Simulation summary

| compound | symmetry | case | functional | result |
|---|---|---|---|---|
| Nb2VN3 | R32 | +0.8% uniaxial strain along [1-100] | optB88-vdW | theoretical band gap 0.00 eV |
| tetragonal Ca$_{3}$PbSe$_{4}$ | #123 | - | vdW-DF-cx | bulk elastic modulus 52 GPa |
| monoclinic In$_{2}$TeS$_{4}$ | #12 | - | r2SCAN+D3(BJ) | unit-cell edge length a 12.16 Å; b-axis length 3.900 Å; unit cell dimension c 9.194 Å; volumetric mass density 4.442 g/cm3; average nearest-neighbor distance 2.481 Å; cell angle beta (conventional cell) 123.7 deg |
| orthorhombic Sc$_{3}$Pt$_{2}$Ga | #71 | (010) in-plane biaxial strain of +0.5% | DFT-r2SCAN | N(E) within ~0.2 eV of E$_{F}$ 0.488 states/eV per atom; ΔE vs. the undeformed cell 0.347 meV atom⁻¹; mean biaxial stress (tension positive) 0.715 GPa |